First-principles data

When KMn3CuAs3 in P4/nmm, #129 is calculated with r²SCAN, the bulk elastic modulus is 36 GPa.

When Hf3O in R-3c, #167 is calculated with GGA-PBEsol, the bulk elastic modulus is 159 GPa.

We ran r²SCAN on Mn4CN in P-6m2, #187 and found that its bulk elastic modulus is 103 GPa.

We ran r²SCAN on silver diphosphide (AgP2) in P21/c, #14 and found that its bulk elastic modulus is 72 GPa.

When Mn2GaC in P63/mmc, #194 is calculated with r²SCAN, the bulk elastic modulus is 166 GPa.

We ran r²SCAN on TiVSn in P63/mcm and found that its bulk elastic modulus is 97 GPa.

When ZrTaN3 in Pnma, #62 is calculated with r²SCAN, the bulk elastic modulus is 277 GPa.

When Mn2RhIr in Cmmm is calculated with r²SCAN, the bulk elastic modulus is 197 GPa.

When Fe8Rh3Pd in I4/mmm, #139 is calculated with r²SCAN, the bulk elastic modulus is 198 GPa.

When MnFe5Pt2 in P-4m2, #115 is calculated with r²SCAN, the bulk elastic modulus is 182 GPa.

We ran r2SCAN+D4 on Hg3Sb2Se3 in R3m and found that its bulk elastic modulus is 48 GPa.

We ran r2SCAN+rVV10 on Bi in R-3m and found that its bulk elastic modulus is 29 GPa. Experiment gives Bi (I, R-3m) a bulk modulus of 31.5 GPa.

When Co2Ni4Si3 in Pnma, #62 is calculated with r²SCAN, the bulk elastic modulus is 214 GPa.

When VPd5 in I41/amd, #141 is calculated with r²SCAN, the bulk elastic modulus is 184 GPa.

We ran r²SCAN on Lu2Ta3ReRu8OsSn5 in I-4m2 and found that its bulk elastic modulus is 218 GPa.

When Sr2AlRu2VO10 in C2, #5 is calculated with r²SCAN, the bulk elastic modulus is 118 GPa.